Ru(0001) with one hcp-bound O atom per four top-layer Ru atoms (2×2 periodicity), surface Ru atom (bonded to O and 9 Ru, and to O of the adsorbate; 1.1 Å below the adsorbate-free surface's top heavy atom) beside intact adsorbed (3-aminopropyl)triethoxysilane, coverage 0.57 per nm² | r2SCAN+rVV10 | d_Ru-O 2.03 Å | shortest Ru-Ru bond distance 2.54 Å | upper end of the Ru–Ru bond-length range 2.91 Å | Ru–O(ads) bond length 2.51 Å